With r²SCAN+rVV10, we obtain for atomic chlorine on an amorphous SiO2 surface with 4.1 OH groups per nm² (adsorbate density 0.69 nm^-2) (remark: one small patch, and a learned potential made the glass; the surface is metastable, as it has a lower form) a shortest adsorbate–surface Cl–O distance of 2.41 Å and a length of the shortest O-H···Cl H-bond, measured from the surface H atom to the acceptor of 2.32 Å.